DFT results

## monoclinic Hf3Zn2Al4 intermetallic (C2/m)
r²SCAN results
interband ε2 (3 eV): 20
interband ε2 (5 eV): 12

## tetragonal BaYIn2 intermetallic (P4/mmm)
r²SCAN results
electrons per atom (filled shells, In 5p): 2.5
band centre from the Fermi level (filled shells, In 5p): -1.69 eV

## CsLuGeSe3 (P21/m)
r2SCAN+rVV10 results
nearest neighbours (Ge–Se): 2.44 Å
nearest neighbours (Lu–Se): 2.76 Å
nearest neighbours (Cs–Se): 3.58 Å

## monoclinic Ba6RhN2Cl3 (C2/m)
r2SCAN+rVV10 shifted to the HSE06 gap results
refractive index at 589 nm (nearly perpendicular to the ab plane): 3.05
refractive index at 589 nm (along b): 3.32
refractive index at 589 nm (at 7° from a): 3.36

## Ge2IF3 (C2221)
r2SCAN+rVV10 shifted to the HSE06 gap results
onset of direct absorption at 1 per μm: 3.98 eV
calculated onset above band gap: 0.19 eV
onset of direct absorption at 10 per μm: 4.15 eV
direct absorption at 589 nm: 0.00 per μm
efficiency of an ideal solar cell 0.5 μm thick by direct absorption: 0.0 %

## rhombohedral sodium thallium indium oxide (Na4Tl3InO8) (R-3m)
r²SCAN results
energy above hull: 4 meV/atom
cohesive energy: 3.60 eV/atom
density: 7.47 g/cm³
formation energy with spin-orbit coupling: -1.357 eV/atom

## tetragonal Cu4IBr2Cl (I-42m)
r²SCAN results
calculated least direct gap: 1.13 eV
calculated band gap with spin-orbit coupling: 1.09 eV

## rhombohedral BaCo2(PO4)2 (R-3)
r2SCAN+U results
electrons per atom (filled shells, Ba 5p): 6.0
band centre from the valence band top (filled shells, Ba 5p): -11.16 eV
electrons per atom (filled shells, Co 3d): 7.2
band centre from the valence band top (filled shells, Co 3d): -2.85 eV
electrons per atom (filled shells, P 3p): 1.1
band centre from the valence band top (filled shells, P 3p): -5.98 eV